At the r2SCAN with HSE06 band edges level, Al on Zn's site in Zn4V2O9 [P21] (site 2a at 0.28 0.7 0.39, in the growth that favours it most) (remark: further charges may be stable) shows a formation energy with Fermi level in mid gap of -0.19 eV.

At the r2SCAN with HSE06 band edges level, interstitial H in cubic BaSnO3 [Pm-3m] (in the growth that favours it most) shows a formation energy with Fermi level in mid gap of -0.19 eV.

At the r2SCAN with HSE06 band edges level, La on Ca's site in Ca2SnO4 [Imma] (site 4e at 0 0.25 0.61, in the growth that favours it most) shows a formation energy with Fermi level in mid gap of -0.60 eV.

At the r2SCAN with HSE06 band edges level, vanadium incorporated on the Hf sublattice in monoclinic Ba2Hf3O8 [C2/m] (4h site at (0, 0.26, 0.5), under the most favorable growth conditions for the defect) shows a formation energy with Fermi level in mid gap of 0.37 eV.

At the r2SCAN with HSE06 band edges level, Ti_Hf in o-HfO2 [Pca2_1] (under the most favorable growth conditions for the defect) shows a formation energy with Fermi level in mid gap of 0.56 eV.

According to r2SCAN with HSE06 band edges, H_i in orthorhombic Ba2SrO3 [Immm] (under the most favorable growth conditions for the defect) has a formation energy with Fermi level in mid gap of 0.54 eV.

According to r2SCAN+rVV10 with HSE06 band edges, W_Bi in rhombohedral Bi6WO12 [R-3] (under the most favorable growth conditions for the defect) (remark: further charges may be stable) has a formation energy with Fermi level in mid gap of 0.96 eV.

At the r2SCAN+rVV10 with HSE06 band edges level, Cl_O in orthorhombic C6H7BrO3 [P2_12_12_1] (4a position, fractional coordinates 0.18, 0.53, 0.74, equilibrated with the crystal's decomposition phases) shows a formation energy with Fermi level in mid gap of 0.07 eV.

According to r2SCAN with HSE06 band edges, Cl_O in orthorhombic In2TiO5 [Pnma] (Wyckoff position 4c at (0.37, 0.25, 0.15), growth conditions giving the defect its lowest formation energy) (remark: further charges may be stable) has a formation energy with Fermi level in mid gap of 0.18 eV.

According to r2SCAN with HSE06 band edges, Bi_Sc in monoclinic BiScO3 (Wyckoff position 4c at (0.25, 0.25, 0), growth conditions giving the defect its lowest formation energy) (remark: further charges may be stable) has a formation energy with Fermi level in mid gap of 1.24 eV.

According to r2SCAN with HSE06 band edges, Si_V in scheelite-type YVO4 (under the most favorable growth conditions for the defect) (remark: further charges may be stable) has a formation energy with Fermi level in mid gap of 0.66 eV.

According to r2SCAN with HSE06 band edges, Sb_Ge in orthorhombic Li2GeO3 [Cmc2_1] (under the most favorable growth conditions for the defect) (remark: further charges may be stable) has a formation energy with Fermi level in mid gap of 1.17 eV.

At the r2SCAN with HSE06 band edges level, Mo_Al in orthorhombic Al2Mo3O12 (under the most favorable growth conditions for the defect) shows a formation energy with Fermi level in mid gap of 0.55 eV.

According to r2SCAN with HSE06 band edges, interstitial vanadium in zircon ScVO4 (under the most favorable growth conditions for the defect) (remark: further charges may be stable) has a formation energy with Fermi level in mid gap of -0.08 eV.

At the r2SCAN+rVV10 with HSE06 band edges level, Al_i in rhombohedral ordered In0.5Al0.5Sb [R3m] (under the most favorable growth conditions for the defect) (remark: further charges may be stable) shows a formation energy with Fermi level in mid gap of 1.93 eV.

At the r2SCAN+rVV10 with HSE06 band edges level, Nb_Mo in orthorhombic ZnMoTeO6 [P2_12_12] (under the most favorable growth conditions for the defect) shows a formation energy with Fermi level in mid gap of 1.19 eV.